As2Sb2SeTeS4, two-dimensional (2D) nanosheet by PBEsol+D3(BJ) (remark: doubtful) => ionization energy 5.26 eV
HfSiO$_{4}$ (space group P2$_{1}$/c, #14), (001) surface, 7.5-Å-thick slab by GGA-PBEsol => ionization energy 5.81 eV
theta-Al$_{2}$O$_{3}$, (100) surface, 22.9-Å-thick slab by revPBE+D3(BJ) => ionization energy 6.81 eV
aragonite-type SrCO$_{3}$, (001) surface, 12.7-Å-thick slab by PBE+D3 => ionization energy 4.40 eV
AlBN$_{2}$ (space group P3m1, #156), (11$\bar{2}$0) surface, 8.6-Å-thick slab by GGA-PBEsol => ionization energy 5.17 eV
cassiterite (SnO$_{2}$), (100) surface, 4.8-Å-thick slab by GGA-PBEsol => ionization energy 8.05 eV [measured: SnO2 (P42/mnm): ionisation energy = 8.6 eV]
BaCl$_{2}$, (001) surface slab, ≈9 Å thick, Cl → Br substitution at the outermost Cl sites by GGA-PBEsol => ionization energy 6.85 eV
GeSiO$_{4}$ (space group C222$_{1}$, #20), (110) surface, 10.0-Å-thick slab by HSE06@PBE => ionization energy 9.41 eV
CaBiS$_{2}$F (space group P4/nmm, #129), 2D sheet, 1 layer thick by r2SCAN+D3(BJ) => ionization energy 5.00 eV
ScInO3 (space group R3c), (11-20) surface, 10.8 Å film by r²SCAN => ionization energy 6.81 eV
In$_{2}$SeS (space group P3m1, #156), 2D sheet, 2 ML by PBE+D3 (remark: doubtful) => ionization energy 5.98 eV
CSi$_{3}$ (space group R3m, #160), (11$\bar{2}$0) surface, 3.4-Å-thick slab by GGA-PBEsol => ionization energy 4.98 eV
wurtzite GaN (space group P63mc), (10-10) surface, 5.6 Å film by revPBE+D3(BJ) => ionization energy 5.58 eV [measured: GaN (P63mc): ionisation energy = 7.5 eV (p-type; sum of electron affinity and band gap)]
WMoO$_{4}$, 2D sheet by PBEsol+U => ionization energy 6.62 eV
Sn$_{4}$GeSeTe$_{4}$ (space group R3m, #160), (11$\bar{2}$0) surface, 6.5-Å-thick slab by AM05 => ionization energy 4.42 eV
GeSb$_{2}$Te$_{4}$ (space group R3m, #160), 2D sheet, 1 layer thick by r²SCAN (remark: doubtful) => ionization energy 5.27 eV
Li$_{2}$SnF$_{6}$ (space group P$\bar{3}$1m, #162), (10$\bar{1}$0) surface, 17.5-Å-thick slab by GGA-PBE => ionization energy 8.86 eV
MgZnO$_{2}$ (space group P3m1, #156), (11$\bar{2}$0) surface, 6.5-Å-thick slab by HSE06@PBE => ionization energy 7.27 eV
Al2AsBi (space group P3m1), (11-20) surface, 8.5 Å film by HSE => ionization energy 5.02 eV
NaCl-type SrS, (001) surface, 14.8-Å-thick slab by GGA-PBEsol => ionization energy 4.55 eV
Sn$_{2}$SSe (space group R$\bar{3}$m, #166), (11$\bar{2}$0) surface, 8.3-Å-thick slab by GGA-PBE => ionization energy 4.50 eV
AlN (space group Fm$\bar{3}$m, #225), (110) surface, 22.9-Å-thick slab by r²SCAN => ionization energy 4.71 eV [measured: AlN (P63mc): ionisation energy = 9.5 eV (air-exposed epitaxial film, unchanged after sputter and anneal, synchrotron ARUPS)]
tetradymite (Bi$_{2}$Te$_{2}$S) (space group R$\bar{3}$m, #166), 2D sheet, 2 ML by PBE+D3(BJ) => ionization energy 5.10 eV
Pt3SSe5, sheet by DFT-LDA (remark: doubtful) => ionization energy 6.23 eV